Simulation summary

Formula & Case & Theory & Remark & C_Q(⁶⁷Zn) [MHz] \\
\hline
amorphous InGaZnO4 & Zn atom (bonded to 4 O; 2.83 Å from the defect) at interstitial H (charge -1; as a hydroxyl; nearest metals Zn at 2.2 Å, Ga at 2.2 Å, Ga at 2.6 Å, Zn at 2.8 Å and In at 3.1 Å) & HSE06 on r²SCAN geometries & such values missed their lab check; a learned potential made the glass; metals trap two of the electrons, and in HSE06 such forms are almost never as stable as charge +1; includes a lasting rearrangement of the glass & 29.1 \\